1. CaLaMn2O6 (P21/m): r²SCAN+U absolute value of eQV_zz/h at the lanthanum nucleus 25.4 MHz, frequency of the uppermost La NQR line 5.21 MHz